DFT results

Within r²SCAN, the thallium gadolinium copper sulfide TlGd2CuS4 in Cmcm is found to have a net magnetic moment of 0.0 μB/atom.
Within r²SCAN, the La-Zn-Al compound La3Zn2Al4 in C2/m is found to have a net magnetic moment of 0.1 μB/atom.
Within r²SCAN, the La-Co-Zn compound La2Co2Zn3 in C2/m is found to have a net magnetic moment of 0.0 μB/atom.
the barium copper plutonium selenide BaCuPuSe4 in P2_1/m was studied in r2SCAN+rVV10, where its net magnetic moment equals 0.6 μB/atom.
the rhodium vanadium telluride RhV2Te6 in C2/m was studied in r2SCAN+rVV10, where its net magnetic moment equals 0.0 μB/atom.
the Ca-La-Ni compound CaLa2Ni9 in R-3m was studied in r²SCAN, where its net magnetic moment equals 0.2 μB/atom.
Ni4Al in I4/m was studied in r²SCAN, where its net magnetic moment equals 0.3 μB/atom.
the sodium thallium chromium chloride Na2TlCrCl8 in P2/m was studied in r2SCAN+U+rVV10, where its net magnetic moment equals 0.2 μB/atom.
Within r2SCAN+U, Na6TiCl8 in R-3m is found to have a net magnetic moment of 0.1 μB/atom.
Within r2SCAN+rVV10, the thallium protactinium plutonium telluride Tl3PaPu2Te6 in C2/m is found to have a net magnetic moment of 0.0 μB/atom.
the europium uranium oxide Eu2UO5 in C2/c was studied in r²SCAN, where its net magnetic moment equals 1.8 μB/atom.
Within r2SCAN+U, the manganese fluoride Mn2F5 in C2/c is found to have a net magnetic moment of 0.0 μB/atom.
K2AmF7 in C2/c was studied in r²SCAN, where its net magnetic moment equals 0.4 μB/atom.
Within r²SCAN, Cr4Mn2Ga3C3 in C2/c is found to have a net magnetic moment of 0.0 μB/atom.
Within r²SCAN, Y3Ge2 in P4/mbm is found to have a net magnetic moment of 0.1 μB/atom.
Within r²SCAN, the Mn-Co-Ni compound Mn2CoNi in P4/mmm is found to have a net magnetic moment of 2.3 μB/atom.
MnCr2Se3S in Cm was studied in r²SCAN, where its net magnetic moment equals 0.0 μB/atom.
Within r²SCAN, the Ti-Pd-Cu compound Ti2PdCu in I4/mmm is found to have a net magnetic moment of 0.0 μB/atom.
Within r²SCAN, the Co-Ni-Ga compound Co3Ni2Ga3 in Pm is found to have a net magnetic moment of 0.7 μB/atom.
Hf2TiC2 in Pmmn was studied in r²SCAN, where its net magnetic moment equals 0.0 μB/atom.
Ba3CaIr2O9 in P-3m1 was studied in r²SCAN, where its net magnetic moment equals 0.0 μB/atom.
Within r2SCAN+rVV10, C28H20CoN8O12 in C2 is found to have a net magnetic moment of 0.0 μB/atom.
La2CdCoO6 in R-3 was studied in r2SCAN+U, where its net magnetic moment equals 0.0 μB/atom.
Within r2SCAN+U, the calcium vanadium oxide CaV3O6 in P4_2/nmc is found to have a net magnetic moment of 0.5 μB/atom.